Computed values

According to r²SCAN, WMoP₃Bi [Cm] has a density of states within about 0.2 eV of the Fermi level of 0.167 states/eV per atom. According to LDA, ordered HgS₀.₅Se₀.₅ [Amm2] has a density of states within about 0.2 eV of the Fermi level of 0.382 states/eV per atom and a mean Fermi velocity of 5.815 10⁵ m/s. According to r2SCAN+D3(BJ), GeGa₂Te₄ [R-3m] (at 3 GPa) has a density of states within about 0.2 eV of the Fermi level of 0.430 states/eV per atom. According to GGA-PBE, TaNb3C4 [C2/m] (at 3 GPa) has a density of states within about 0.2 eV of the Fermi level of 0.358 states/eV per atom. At the LAK level, MoZrCN [R3m] shows a density of states within about 0.2 eV of the Fermi level of 0.388 states/eV per atom and a mean Fermi velocity of 4.724 10⁵ m/s. According to LDA+U, Cr₂OTeCl₂ [Pmm2] has a density of states within about 0.2 eV of the Fermi level of 0.341 states/eV per atom, a spin polarisation near the Fermi level of 86.80 % and a largest spin moment on one atom of 3.572 μB. At the revPBE level, a two-dimensional crystal of cupric oxide (CuO) shows a density of states within about 0.2 eV of the Fermi level of 0.439 states/eV per atom. At the rSCAN level, ordered TiSi₀.₅Ge₀.₅ [Pmmm] shows a density of states within about 0.2 eV of the Fermi level of 0.528 states/eV per atom and a mean Fermi velocity of 3.885 10⁵ m/s.